Crystal; Symmetry; Theory; Remark; Interstitial Cu migration barrier along the lowest-energy path [eV]
Sc₃MoN₄; P2/c, monoclinic; r2SCAN (on a learned potential's structures, which DFT didn't relax again where its forces were small, with any size correction from that potential's own relaxations); here with no correction for the supercell's size; 0.969